Computed values

C2H6MnO6S in Fddd
functional: r2SCAN+U+rVV10 shifted to the HSE06 gap
threshold energy for direct absorption of 1 per micrometer: 6.62 eV
calculated absorption edge offset above E$_g$: 0.19 eV
threshold energy for direct absorption of 10 per micrometer: 7.74 eV
α at 589 nm (direct transitions only): 0.00 per μm
ideal PCE at 0.5 μm absorber thickness (direct transitions only): 0.0 %

BaPbF4 in P4/mmm
functional: r2SCAN shifted to the HSE06 gap
threshold energy for direct absorption of 1 per micrometer: 6.40 eV
calculated absorption edge offset above E$_g$: 1.09 eV
threshold energy for direct absorption of 10 per micrometer: 6.79 eV
α at 589 nm (direct transitions only): 0.00 per μm
ideal PCE at 0.5 μm absorber thickness (direct transitions only): 0.0 %

monoclinic C$_4$H$_{12}$N$_4$O$_6$ in C2/c
functional: r2SCAN+rVV10 shifted to the HSE06 gap
threshold energy for direct absorption of 1 per micrometer: 5.62 eV
calculated absorption edge offset above E$_g$: 0.21 eV
threshold energy for direct absorption of 10 per micrometer: 6.56 eV
α at 589 nm (direct transitions only): 0.00 per μm
ideal PCE at 0.5 μm absorber thickness (direct transitions only): 0.0 %

NaCu2(SO4)2(OH)·H2O in Cm
functional: r2SCAN shifted to the HSE06 gap
threshold energy for direct absorption of 1 per micrometer: 4.27 eV
calculated absorption edge offset above E$_g$: 0.06 eV
threshold energy for direct absorption of 10 per micrometer: 4.68 eV
α at 589 nm (direct transitions only): 0.00 per μm
ideal PCE at 0.5 μm absorber thickness (direct transitions only): 0.0 %

Rb2AuI in R-3m
functional: r2SCAN+rVV10 shifted to the HSE06 gap
threshold energy for direct absorption of 1 per micrometer: 3.54 eV
calculated absorption edge offset above E$_g$: 0.05 eV
threshold energy for direct absorption of 10 per micrometer: 3.68 eV
α at 589 nm (direct transitions only): 0.00 per μm
ideal PCE at 0.5 μm absorber thickness (direct transitions only): 1.1 %

monoclinic Ge1 K2 S1 Se2 in C2/m
functional: r2SCAN+rVV10 shifted to the HSE06 gap
threshold energy for direct absorption of 1 per micrometer: 3.15 eV
calculated absorption edge offset above E$_g$: 0.38 eV
threshold energy for direct absorption of 10 per micrometer: 3.83 eV
α at 589 nm (direct transitions only): 0.00 per μm
ideal PCE at 0.5 μm absorber thickness (direct transitions only): 2.6 %

monoclinic Al2 Ba1 Ge2 O8 in P2$_1$/c
functional: r2SCAN shifted to the HSE06 gap
threshold energy for direct absorption of 1 per micrometer: 6.52 eV
calculated absorption edge offset above E$_g$: 0.58 eV
threshold energy for direct absorption of 10 per micrometer: 7.08 eV
α at 589 nm (direct transitions only): 0.00 per μm
ideal PCE at 0.5 μm absorber thickness (direct transitions only): 0.0 %

monoclinic Bi1 Cl6 Co1 Rb1 in C2
functional: r2SCAN+U+rVV10 shifted to the HSE06 gap
threshold energy for direct absorption of 1 per micrometer: 4.09 eV
calculated absorption edge offset above E$_g$: 0.00 eV
threshold energy for direct absorption of 10 per micrometer: 5.40 eV
α at 589 nm (direct transitions only): 0.00 per μm
ideal PCE at 0.5 μm absorber thickness (direct transitions only): 0.0 %

Ca2CuO2Br2 in I4/mmm
functional: r2SCAN+rVV10 shifted to the HSE06 gap
threshold energy for direct absorption of 1 per micrometer: 3.55 eV
calculated absorption edge offset above E$_g$: 0.53 eV
threshold energy for direct absorption of 10 per micrometer: 3.65 eV
α at 589 nm (direct transitions only): 0.00 per μm
ideal PCE at 0.5 μm absorber thickness (direct transitions only): 0.9 %

tetragonal PbSeO$_4$ (lead selenate) in I4$_1$/a
functional: r2SCAN shifted to the HSE06 gap
threshold energy for direct absorption of 1 per micrometer: 4.67 eV
calculated absorption edge offset above E$_g$: 0.21 eV
threshold energy for direct absorption of 10 per micrometer: 4.87 eV
α at 589 nm (direct transitions only): 0.00 per μm
ideal PCE at 0.5 μm absorber thickness (direct transitions only): 0.0 %

monoclinic Cl6 Co1 Tc1 in C2/m
functional: r2SCAN+U+rVV10 shifted to the HSE06 gap
threshold energy for direct absorption of 1 per micrometer: 3.06 eV
calculated absorption edge offset above E$_g$: 0.09 eV
threshold energy for direct absorption of 10 per micrometer: 3.25 eV
α at 589 nm (direct transitions only): 0.00 per μm
ideal PCE at 0.5 μm absorber thickness (direct transitions only): 4.0 %

rhombohedral Cl6 La1 Na2 Tl1 in R3
functional: r2SCAN+rVV10 shifted to the HSE06 gap
threshold energy for direct absorption of 1 per micrometer: 5.49 eV
calculated absorption edge offset above E$_g$: 0.03 eV
threshold energy for direct absorption of 10 per micrometer: 6.14 eV
α at 589 nm (direct transitions only): 0.00 per μm
ideal PCE at 0.5 μm absorber thickness (direct transitions only): 0.0 %

monoclinic C$_{11}$H$_{16}$Cl$_3$N$_3$OV in P2$_1$
functional: r2SCAN+rVV10 shifted to the HSE06 gap
threshold energy for direct absorption of 1 per micrometer: 5.30 eV
calculated absorption edge offset above E$_g$: 1.16 eV
threshold energy for direct absorption of 10 per micrometer: 6.09 eV
α at 589 nm (direct transitions only): 0.00 per μm
ideal PCE at 0.5 μm absorber thickness (direct transitions only): 0.0 %

monoclinic Cs7 F15 Fe4 in P2$_1$/c
functional: r2SCAN+U shifted to the HSE06 gap
threshold energy for direct absorption of 1 per micrometer: 3.77 eV
calculated absorption edge offset above E$_g$: 0.34 eV
threshold energy for direct absorption of 10 per micrometer: 7.72 eV
α at 589 nm (direct transitions only): 0.00 per μm
ideal PCE at 0.5 μm absorber thickness (direct transitions only): 0.2 %

orthorhombic BiOF (bismuth oxide fluoride) in Pbcm
functional: r2SCAN shifted to the HSE06 gap+SOC
threshold energy for direct absorption of 1 per micrometer: 4.47 eV
calculated absorption edge offset above E$_g$: 0.52 eV
threshold energy for direct absorption of 10 per micrometer: 5.08 eV
α at 589 nm (direct transitions only): 0.00 per μm
ideal PCE at 0.5 μm absorber thickness (direct transitions only): 0.0 %

monoclinic C$_3$H$_7$ClN$_6$ in C2/m
functional: r2SCAN+rVV10 shifted to the HSE06 gap
threshold energy for direct absorption of 1 per micrometer: 5.42 eV
calculated absorption edge offset above E$_g$: 0.10 eV
threshold energy for direct absorption of 10 per micrometer: 5.61 eV
α at 589 nm (direct transitions only): 0.00 per μm
ideal PCE at 0.5 μm absorber thickness (direct transitions only): 0.0 %